r²SCAN+U predicts that LiFe2F7 (C2/c) has a max. atomic moment of 4.07 Bohr magnetons, a saturation magnetization of 0.00 T and a ferromagnetic stabilization energy relative to the lowest competing magnetic order of -126 meV per magnetic atom.
r²SCAN predicts that EuHfP$_2$ (R$\bar{3}$m) has a ΔH$_f$ of -1.5 eV/atom.
r²SCAN predicts that lanthanum(III) fluoride (LaF$_3$) (Pnma) has a net magnetization of 0.0 μB/atom.
G0W0 from r²SCAN, before the exciton predicts that γ-lithium tetrathiophosphate has a calculated E$_g$ (G0W0, no excitonic correction) of 4.96 eV.